Simulation summary

SnSiO4 (C2) | revPBE | electron effective mass 0.67 electron masses
scheelite-type NaReO4, constrained to the AgReO4 lattice | GGA-PBE | electron effective mass 3.36 electron masses
FeNi3B2 (Fmm2) | r²SCAN (remark: not the ground state) | density of states within about 0.2 eV of the Fermi level 0.579 states/eV per atom | spin polarisation near the Fermi level -43.43 % | largest spin moment on one atom 2.648 μB
RuIr (#123), under +0.75% shear between [001] and [110] | MACE-MPA-0 (machine-learned potential) | lowest optical phonon at the zone centre (negative if imaginary) 131.3 cm⁻¹
InGa5N6 (#156), biaxial ε∥ = +1.5%, (0001) plane | GGA-PBEsol | volume 12.3 Å³ per atom
La3Rh2 (R-3) | GGA-PBEsol | formation energy -0.60 eV per atom
Ge3SiO8 (C2), -1.6% biaxial strain in the (010) plane | GGA-PBE | hole mass (harmonic mean over directions) 2.860 m_e | energy relative to the unstrained cell 1.593 meV/atom | mean in-plane stress, positive in tension -0.728 GPa
Ta4NbP5 (#187) | r²SCAN | bulk modulus 207 GPa
W2MoSi6 (#21), biaxial ε∥ = -2.4%, (100) plane | r²SCAN | volume 12.8 Å³ per atom
ZnPbPSb (Pmm2), on the lattice of ZnSnPSb | r2SCAN+D3(BJ) | density of states within about 0.2 eV of the Fermi level 0.115 states/eV per atom
Mg4S3Te (#156) | AM05 | calculated smallest direct gap 1.448 eV
TlBiMo2O6 (#25), biaxial ε∥ = +1.5%, (100) plane | r2SCAN+rVV10 | density of states within about 0.2 eV of the Fermi level 0.271 states/eV per atom | mean in-plane stress, positive in tension 4.898 GPa
Co2ZrSnH6 (#38), biaxial ε∥ = +1.6%, (001) plane | GGA-PBEsol | density of states within about 0.2 eV of the Fermi level 0.490 states/eV per atom | spin polarisation near the Fermi level -5.40 % | largest spin moment on one atom 0.308 μB | energy relative to the unstrained cell 2.932 meV/atom | mean in-plane stress, positive in tension 3.570 GPa
MoP (#194), biaxial ε∥ = +2%, (0001) plane | SevenNet-l3i5 (machine-learned potential) | energy relative to the unstrained cell 3.653 meV/atom | mean in-plane stress, positive in tension 1.998 GPa
InCu7O4 (#12), biaxial ε∥ = +1.5%, (001) plane | GGA-PBEsol | energy relative to the unstrained cell 0.703 meV/atom | mean in-plane stress, positive in tension 0.552 GPa
FeNi7 (Cmmm) | EAM (force field) | shear modulus (Hill average) 78.33 GPa | Young's modulus (Hill average) 203.8 GPa